crystal; case; method; remark; thermodynamic threshold energy at 0 K [eV]
the gas-phase dissociative electron attachment e⁻ + BBr2I → BBrI⁻ + Br; -; ωB97M-V//ωB97X-D3(BJ); not checked against measurements; 2.37
gas-phase dissociative ionization e⁻ + CuCl(NCMe) → Cu(NCMe) + Cl⁺ + 2 e⁻; NCMe: acetonitrile; PBE0-D3(BJ)//ωB97X-D3(BJ); not checked against measurements; 18.02
dissociative electron attachment to gas-phase MoO₂Cl₂(AsH₃) yielding MoO₂Cl(AsH₃)⁻ + Cl; -; r2SCAN-D4//ωB97X-D3(BJ); "not checked against measurements; a ground state's spin is unsure"; 1.89
gas-phase dissociative electron attachment e⁻ + PbMe2 → PbMe⁻ + CH3; -; B2GP-PLYP-D3(BJ)//ωB97X-D3(BJ); not checked against measurements; 1.23
gas-phase dissociative ionization e⁻ + Zr(vinyl)4 → Zr(vinyl)3 + C2H3⁺ + 2 e⁻; -; r2SCAN-D4//ωB97X-D3(BJ); not checked against measurements; 11.76
gas-phase dissociative electron attachment e⁻ + WCp2H → WCp2 + H⁻; -; PBE0-D3(BJ)//ωB97X-D3(BJ); not checked against measurements; 2.37
gas-phase ion-pair formation e⁻ + Si(OMe)2(OiPr) → Si(OMe)2⁺ + OiPr⁻ + e⁻; -; r2SCAN-D4//ωB97X-D3(BJ); not checked against measurements; 9.58
gas-phase dissociative electron attachment e⁻ + Mo(iPrCp)2H → Mo(iPrCp)2⁻ + H; -; r2SCAN-D4//ωB97X-D3(BJ); not checked against measurements; 2.07
Cl⁻ + GeClBr⁺ ion-pair channel of gas-phase GeCl₂Br under electron impact; -; B2GP-PLYP-D3(BJ)//ωB97X-D3(BJ); not checked against measurements; 8.27
EI fragmentation CF₃COF + e⁻ → [FCO]⁺ + CF₃ + 2e⁻ (gas phase); parent molecule: trifluoroacetyl fluoride; PBE0-D3(BJ)//ωB97X-D3(BJ); -; 13.14
EI fragmentation Ru(CO)₃(N₂) + e⁻ → [CO]⁺ + Ru(CO)₂(N₂) + 2e⁻ (gas phase); -; B2GP-PLYP-D3(BJ)//ωB97X-D3(BJ); not checked against measurements; 15.80
gas-phase ion-pair formation e⁻ + MoMeF2 → MoMeF⁺ + F⁻ + e⁻; -; B2GP-PLYP-D3(BJ)//ωB97X-D3(BJ); not checked against measurements; 10.10
gas-phase reaction e + MoH₂Cl → MoHCl⁺ + H + 2e with rearrangement of the fragment ion; -; ωB97M-V//ωB97X-D3(BJ); not checked against measurements; 10.51
gas-phase ion-pair formation e⁻ + SiMe2(NEtMe) → SiMe(NEtMe)⁺ + CH3⁻ + e⁻; -; r2SCAN-D4//ωB97X-D3(BJ); not checked against measurements; 9.41
the gas-phase dissociative ionization e⁻ + GaMe2(CH2Ph) → GaMe(CH2Ph) + CH3⁺ + 2 e⁻; -; r2SCAN-D4//ωB97X-D3(BJ); not checked against measurements; 13.08
gas-phase reaction e + PBr → P⁺ + Br + 2e; -; ωB97M-V//ωB97X-D3(BJ); not checked against measurements; 13.00
the gas-phase dissociative electron attachment e⁻ + PhOMe → Ph⁻ + OCH3; parent molecule: anisole; ωB97M-V//ωB97X-D3(BJ); not checked against measurements; 3.17
e + SnCl₄(PH₃) → Cl + SnCl₃(PH₃)+ + 2e (dissociative ionization, gas phase); -; ωB97M-V//ωB97X-D3(BJ); not checked against measurements; 10.41
AlF₂ + I⁺ + 2e⁻ channel in the electron ionization of gas-phase AlF₂I; -; CCSD(T)//ωB97X-D3(BJ); not checked against measurements; 13.71
gas-phase negative ion formation via e⁻ + IrHF₃ → IrF₃ + H⁻; -; ωB97M-V//ωB97X-D3(BJ); not checked against measurements; 1.69
e + COS → S + CO+ + 2e (dissociative ionization, gas phase); -; CCSD(T)//ωB97X-D3(BJ); not checked against measurements; 17.06
Zn(OSiH₃) + Cl⁺ + 2e⁻ channel in the electron ionization of gas-phase ZnCl(OSiH₃); -; B2GP-PLYP-D3(BJ)//ωB97X-D3(BJ); not checked against measurements; 17.27
gas-phase ion-pair formation e⁻ + GaMe(hfac) → Ga(hfac)⁻ + CH3⁺ + e⁻; hfac: hexafluoroacetylacetonato; r2SCAN-D4//ωB97X-D3(BJ); not checked against measurements; 9.59
the gas-phase dissociative electron attachment e⁻ + Ti(allyl)Cl3 → Ti(allyl)Cl2 + Cl⁻; -; PBE0-D3(BJ)//ωB97X-D3(BJ); not checked against measurements; -0.08